Simulation summary

r²SCAN+D3(BJ) gives PtNb₂S₄Se₂ (C2/m) (-2.4% biaxial strain in the (010) plane) a volume of 19.3 Å³ per atom. MACE-MPA-0 (machine-learned potential) gives CoRuNi2Cu8 (I4/mmm) a lowest optical phonon at the zone centre (negative if imaginary) of 84.45 cm⁻¹.